DFT results

We ran HSE06 on r2SCAN geometries on an O atom (bonded to 3 Ga at 1.85 to 2.21 Å) in Ga2O3 in the amorphous phase (no defects, quench #5) (remark: such values missed their lab check; a learned potential made the glass) and found that its quadrupole coupling C_Q of ¹⁷O is 6.97 MHz.